Calculated properties

Pd7HfP2 (1 1 6) (I4/mmm) by r2SCAN → surface energy γ 1.29 J m-2
GaCoGe (2 0 -1) (P21/m), no spin by r2SCAN → surface energy γ 1.07 J m-2